formula & space group & case & method & remark & γ_surf [J/m2] \\
\hline
tetragonal Ca₂Mg₅Y (100) & I4/mmm & 10.7 Å thick film & LDA & doubtful: it includes the strain energy of another functional's geometry & 0.77 \\
BaScCuSe3 & P21/m & (010) surface, 4.0 Å film & r²SCAN & - & 0.46 \\
orthorhombic dihafnium nitride (001) & Pnnm & 4.8 Å thick film & r²SCAN & - & 2.49 \\
monoclinic TiMoSi₄ (001) & C2/m & 21.2 Å thick film & r2SCAN+SOC & doubtful: it includes the strain energy of another functional's geometry & 1.32 \\